Computed values

## AgGa₃As₂Se₂ (P4̄m2)
optB88-vdW results
formation energy: -0.4 eV per atom

## IrGe₂ (Fm3̄m)
PBEsol results
formation energy: -0.3 eV per atom

## Ni₅PdCu₂ (I4/mmm)
r2SCAN results
formation energy: 0.1 eV per atom

## Na2SrO2 (P-3m1)
r2SCAN results
formation energy: -2.0 eV per atom